crystal, symmetry, case, method, remark, result
B2 Nb3, "P4/mbm, No. 127", -, r2SCAN+SOC, -, electronic density of states near the Fermi level (within about 0.4 eV) 0.293 states/eV per atom
theta-Al2Cu, "I4/mcm, No. 140", "Mn_Cu defect, doped with 12.5% manganese", DFT-r2SCAN, -, lattice parameter a 6.022 Å; unit-cell edge length c 4.803 Å; mean distance between the dopant and its 10 nearest neighbours 2.539 Å; relative variation of the volume per atom 0.795 %
C4 Ta2 W1 Zr1, "I-4m2, No. 119", -, PET-MAD-S 1.6 (machine-learned potential), -, formation enthalpy -0.56 eV/atom
Ag2 Cu3, "P4_2/m, No. 84", "Mn_Cu defect (next to 6 Ag and 6 Cu), 1-in-18 replacement", DFT (LDA), -, electronic density of states near the Fermi level (within about 0.4 eV) 0.307 states/eV per atom; spin polarization P close to the Fermi level -10.41 %; total spin moment per cell 3.946 Bohr magnetons; largest on-site spin moment 3.834 Bohr magnetons
Mo5 Se8 Te2, "Cm, No. 8", "two-dimensional structure, 2-layer stack", PET-MAD-S 1.6+D3(BJ) (machine-learned potential), -, cleaving energy 0.46 J m⁻²
N1 Zr4, -, "(110)-oriented film, thickness of about 11 Å, with substitution of the outermost Zr by Hf", DFT-HSE06, -, electronic density of states near the Fermi level (within about 0.2 eV) 0.661 states/eV per atom
Mo5 N8 V3, "P2/m, No. 10", "neutral vanadium on the Mo site (site 1 of 4), 32-atom supercell", DFT-HSE06, -, electronic density of states near the Fermi level (within about 0.4 eV) 0.245 states/eV per atom
MgLa2Si2, P4/mbm, -, DFT-PBEsol, -, lattice parameter a 7.436 Å; unit-cell edge length c 4.431 Å
Pd8Cu, I4/mmm, "(110) surface, 11.5 Å film", HISS, -, E_vac − EF 5.16 eV
In3Al3N4P2, P1, "neutral Al vacancy (site 2 of 3), 24-atom cell", DFT-HSE06, -, calculated maximum bandgap in the neighbourhood of the Fermi energy 0.653 eV; calculated HOMO-LUMO gap 0.653 eV; total spin moment per cell 1 Bohr magnetons; largest on-site spin moment 0.190 Bohr magnetons
Co3 Se4 V1, "P-43m, No. 215", -, PET-OMat-S (machine-learned potential), -, formation enthalpy -0.33 eV/atom
cubic perovskite strontium ferrate(IV), "Pm-3m, No. 221", "Cu_Fe defect, 1-in-8 replacement", DFT (LDA), doubtful: it includes the strain energy of another functional's geometry, substitution energy E_sub 2.91 eV